According to r2SCAN+rVV10, ZrCl4/a-Al2O3, clean amorphous surface (adsorbed as the whole molecule, 0.90 per square nanometre) (remark: one small patch, and a learned potential made the glass; at best metastable, as a reacted form is lower in r2SCAN+rVV10) has a shortest interfacial Cl-Al bond, adsorbate Cl to substrate Al of 2.25 angstrom, a shortest interfacial Zr-O bond, adsorbate Zr to substrate O of 2.15 angstrom and a largest Zr-Cl bond length change, adsorbed minus free molecule of 0.279 angstrom.
According to rev-vdW-DF2, Si2Cl6 adsorbed on bare Al(111) (coverage 0.91 per nm², intact) (remark: partly dissociated, with a bond stretched by over 18%; at best metastable, as a reacted form is lower in r2SCAN+rVV10) has a shortest interfacial Cl-Al bond, adsorbate Cl to substrate Al of 2.33 angstrom.